Computed values

Task: estimate the r²SCAN+rVV10 result for a substrate-free ZrO₂ film with a thickness of 5 cation layers, cut parallel to the (111) plane of the polar Pca21 crystal (polar axis: c, cell area: 46 Å², adsorbed H₂O: 3 per face, H⁺ moved from positive to negative face: 1) (remark: not checked against measurements; sensitive to the arrangement of H).
Answer: vacuum level of the positively polarized surface relative to the negatively polarized surface -0.43 eV and Δ(E_vac − E_VBM) relative to the bare film (bulk VBM, mean of the two faces) -1.41 eV